- Ru$_2$O$_5$ (ruthenium oxide) (#12): r²SCAN computed band gap 0.00 eV
- Au$_8$Cu intermetallic (#139), (001) face, 3.9 Å thick film: r²SCAN+D3(BJ) (remark: doubtful: it includes the strain energy of another functional's geometry) surface energy σ 1.49 J/m^2
- Mg$_3$Zn$_2$In intermetallic, (110) slab, ≈9-Å-thick layer with the outermost Mg substituted by Li, indices in the ordered crystal's lattice basis: HSE mean density of states in a window of roughly ±0.2 eV centred on E$_F$ 0.298 states/eV per atom
- NiCo$_2$S$_4$ (nickel cobalt sulfide) (#141), Pd-for-Ni substitution, 1 in every 4 substituted: r²SCAN substitution energy 0.59 eV